Calculated properties

Within r2SCAN, for the best-conducting or the mean polarisation, tetragonal Al7Co2Fe2 (I4/mmm) (remark: above a zero of ε1 at 0.48 eV that is too damped to count) is found to have a lowest plasmon excitation energy (polarization-averaged or polarized along the best-conducting direction) of 19.52 eV.
monoclinic Mg3TeSe2 (Cc) was studied in a fit to the RPA's screening (on r2SCAN's bands), where its screening wave vector equals 1.12 Å⁻¹.
monoclinic VIrO5 (C2/c) was studied in Meep, on r2SCAN+U, where its WGP ER (λ = 248 nm) equals 24.6 dB and its pass-axis transmittance of the wire grid at 248 nm equals 47 %.
LiNiVO4 (P4122) was studied in r2SCAN+U (remark: the magnetic order is undecided), where its largest site-resolved magnetic moment equals 1.67 Bohr magnetons, its Js equals 0.34 T and its lowest energy among non-FM spin configurations, referenced to FM equals 0.0 meV per magnetic atom.
The (51-1) face of monoclinic Ru2Ni5 (C2/c) was studied in r2SCAN, where its work function Φ equals 4.87 eV.
Within r2SCAN, the (12-1) surface of Gd5Te7 (P-1) is found to have a specific surface energy of 0.42 J/m2.
CaMg(AsO4)(OH) (P212121) (temperature: 300) was studied in Boltzmann equation in the hybrid HSE06, where its κl,avg (HSE06, T = 300 K) equals 2.59 W/(m K), its κL along the lowest-κ direction at 300 K (HSE06, BTE) equals 2.29 W/(m K), its max/min LTC anisotropy at 300 K (DFT-HSE06 + BTE) equals 1.24, its mean ratio of phonon linewidth to phonon frequency at 300 K from the Boltzmann equation with HSE06 force constants equals 2.78 % and its off-diagonal fraction κOD/κL at 300 K from phonon Boltzmann transport at the HSE06 level equals 20.69 %.
tetragonal AlMg2AgS4 (I-42m) was studied in Boltzmann equation in r2SCAN+rVV10, where its relative coherence contribution to the lattice thermal conductivity at 300 K (BTE, r2SCAN) equals 4.21 %, its κL anisotropy (max/min) at 300 K from the r²SCAN phonon BTE equals 1.01, its lowest principal lattice thermal conductivity at 300 K from the phonon Boltzmann equation with r2SCAN force constants equals 3.77 W/(m K), its mean relative spectral width of the phonon modes at 300 K from Boltzmann transport theory at the r²SCAN level equals 2.17 % and its r²SCAN+rVV10 κl,avg at T = 300 K equals 3.8 W/(m K).